DFT results

Task: estimate the r²SCAN+rVV10 result for Sr2CuAuIn4 [Amm2] (remark: doubtful).
Answer: density of states within about 0.2 eV of the Fermi energy 0.382 states/eV per atom